{"formula": "Na2AlGaSSe3", "sg": "P1", "case": "with the lattice vectors of Cu2AlGaSSe3", "xc": "r2SCAN", "calculated minimum direct energy gap [eV]": 3.047}
{"formula": "NaCoC4O4", "sg": "I-4m2", "xc": "BEEF-vdW", "remark": "doubtful: it includes the strain energy of another functional's geometry", "formation energy [eV/atom]": -0.84}
{"formula": "4H-SiC", "sg": "P63mc", "case": "+1.2% shear strain between [1-100] and [0001]", "xc": "PBEsol", "harmonic mean of the directional hole effective masses [m_0]": 0.704, "E_strain [meV per atom]": 0.732, "τ [GPa]": 1.891, "experimental value": "unstrained SiC (4H, P63mc): hole mass 1 m_e (300 K)"}
{"formula": "TaNbRu2Co2", "sg": "Imm2", "xc": "PET-OMat-S (machine-learned potential)", "remark": "without LO-TO splitting", "highest optical phonon frequency at Γ [cm^-1]": 329}
{"formula": "LiNi5", "sg": "R32", "case": "spin polarisation off", "xc": "PBEsol", "volume per atom [Å³/atom]": 10.3}
{"formula": "MnFe", "sg": "Cmmm", "case": "(010) plane strained biaxially by -1.2%", "xc": "PBEsol", "remark": "doubtful", "net magnetization [Bohr magnetons per atom]": 0.00}
{"formula": "Y4Po3Te", "sg": "Pm-3m", "xc": "HISS", "volume per atom [Å³/atom]": 30.7}
{"formula": "alpha-TeO2", "sg": "P41212", "xc": "PBEsol", "median energy of optical transitions [eV]": 5.526}
{"formula": "Nb5WCo4", "sg": "P4/mmm", "xc": "HSE06", "volume per atom [Å³/atom]": 14.4}
{"formula": "BaCa2Sn4", "sg": "Immm", "xc": "BEEF-vdW", "calculated band gap E_g [eV]": 0.00}
{"formula": "lanthanum aluminate (LaAlO3)", "sg": "Imma", "case": "with the lattice vectors of LaVO3", "xc": "PBEsol", "average nearest-neighbor distance [Å]": 2.049, "average nearest-neighbor distance at the 6-coordinate Al site [Å]": 1.945}
{"formula": "Ba3Sc4O9", "sg": "R-3", "case": "-2% biaxial strain in the (0001) plane", "xc": "HSE06", "remark": "doubtful: the cell's symmetry or starting geometry may have kept it from a lower structure", "calculated band gap E_g [eV]": 5.02}